Simulation summary

compound; symmetry; functional; result
Mn1 Pt1 Ti2; Fm-3m, No. 225; r2SCAN meta-GGA; "Ti 3d partial density of states at the Fermi level per eV per Ti atom 0.92; Mn 3d partial density of states at the Fermi level per eV per Mn atom 1.13; Pt 5d partial density of states at the Fermi level per eV per Pt atom 0.40"
P1 Si1 V6; Pm-3, No. 200; r2SCAN meta-GGA; "lightness in the CIE L*a*b* color space 82; CIE 1976 a* coordinate 0.00; b* (CIELAB color) 1; C* 1"
F2 O3 Tc2; P-1, No. 2; HSE06 hybrid DFT; calculated E_gap 2.15 eV
C15H14O7; P21, No. 4; r2SCAN+rVV10; energy separation between the two highest valence bands 0.00 eV
Hf2 Rh1 Zn1; P4/mmm, No. 123; r2SCAN meta-GGA; volume per atom 17.5 A^3/atom
AuTeO4; P21/c; r2SCAN meta-GGA; "plasma energy 0.62 eV; root mean square (RMS) electron velocity on the Fermi surface 1.65 ×10⁵ m/s; resistivity–mean free path product (ρλ) 253 ×10⁻¹⁶ Ω m²; ħω_p,min 0.53 eV; maximum plasma frequency 0.67 eV; ρλ product along the best axis 207 ×10⁻¹⁶ Ω m²"
Ca3 N1 Pt1; Pnma, No. 62; r2SCAN meta-GGA; "mean Bader basin volume V_Bader of Ca 14.2 Å3; mean Bader basin volume V_Bader of Pt 43.7 Å3; mean Bader basin volume V_Bader of N 19.8 Å3"
Cl4 Fr2 O2 Pu1; C2/m, No. 12; r2SCAN+rVV10 shifted to the HSE06 gap; "refractive index for 589 nm light polarised at an angle of 47° to the a-axis 1.80; refractive index (589 nm, 36° from c) 1.81; refractive index n along [010] at λ = 589 nm 1.83"
As1 Bi2 Y3; I4/mmm, No. 139; r2SCAN+rVV10; "wavelength of the dip in reflectivity 390 nm; reflectivity at the dip wavelength 38 %"
Br6 Cd1 Cs1 Tm1; P312, No. 149; r2SCAN+rVV10; electron band mass 0.70 m0
ReP2H8Br6; Fm-3m; r2SCAN+rVV10 shifted to the HSE06 gap; "long-wavelength refractive index 1.98; ion-clamped dielectric constant 3.92; n at 589 nm 2.06; Abbe number Vd 15; direct absorption edge (α = 1 μm⁻¹) 3.08 eV; calculated absorption onset energy minus bandgap 0.25 eV"
Cu2PdSiTe4; I-42m; r2SCAN+rVV10; "shortest Cu–Te distance 2.54 Å; shortest Si–Te distance 2.54 Å; shortest Pd–Te distance 2.62 Å"
Bi2 Sr1; P21/m, No. 11; r2SCAN+rVV10; "optical dielectric constant (real part, 633 nm) -1.6; imaginary part of the dielectric function at 633 nm 22"
Al1 C1 Cr3; Pm-3m, No. 221; r2SCAN meta-GGA; enthalpy of formation -0.02 eV atom⁻¹
I4 In2 Sr1; C2/m, No. 12; r2SCAN+rVV10; "main component Vzz of the EFG tensor at Sr -2.35 ×10²¹ V/m²; EFG asymmetry parameter η at the Sr site 0.44; size of the Sr NMR quadrupolar coupling CQ 17.3 MHz; highest ν_NQR(Sr) 2.84 MHz; main component Vzz of the EFG tensor at In 1.24 ×10²¹ V/m²; EFG asymmetry parameter η at the In site 0.98"
Ga2 In1 Ti3; P4/mmm, No. 123; r2SCAN meta-GGA; "small-sphere absorption in water over the 400–700 nm range 15 μm²/μm³; small-sphere absorption in water over the 700–1350 nm range 6.0 μm²/μm³"